Task: estimate the r2SCAN+rVV10 result for K$_{5}$AgS$_{3}$ in No. 189 (at the lattice parameters of K$_{5}$AgSe$_{3}$) (remark: without LO-TO splitting).
Answer: highest optical phonon frequency at Γ 237 cm^-1

Q: What does MEAM (force field) give for CoPd in No. 166 (uniaxial strain ∥ [0001]: -1%)?
A: The volume is 13.2 A^3/atom.

Task: estimate the PET-OMAD-S (machine-learned potential) result for Ta$_{2}$CS in No. 166 (biaxially strained by -1.2% in the (10$\bar{1}$0) plane).
Answer: energy difference ΔE with respect to the unstrained lattice 3.974 meV/atom and average in-plane stress (tensile positive) -3.885 GPa

Task: estimate the RPBE result for NbN in Fm-3m.
Answer: enthalpy of formation -0.82 eV per atom
Experiment gives NbN (phase not stated) a formation enthalpy of -235.9 kJ/mol (298 K).

Q: What does revTPSS give for TiWO5 in Pmc21?
A: The CBM effective mass is 0.99 m_0.

Task: estimate the PBE+D3(BJ) result for Ga$_{6}$SeS$_{5}$ in No. 8 (biaxially strained by +3% in the (100) plane).
Answer: volume 23.1 A^3/atom

Task: estimate the PBE+D3(BJ) result for SnMgO$_{2}$ in No. 99 (at 2 GPa).
Answer: calculated bandgap energy 1.13 eV

Task: estimate the PBEsol result for Ag$_{2}$InN$_{2}$I in No. 119 (biaxially strained by +0.5% in the (001) plane).
Answer: lattice parameter along the a axis 4.278 Å, length of lattice vector c 11.36 Å, mass density 7.757 g/cm^3, mean distance to the closest neighbouring atom 2.348 Å, minimum distance from I to its nearest neighbors 3.025 Å and maximum first-shell bond length around iodine 3.025 Å